Ge4Ta3Zr2 (space group P2_1/c); r2SCAN+rVV10; bulk modulus K 178 GPa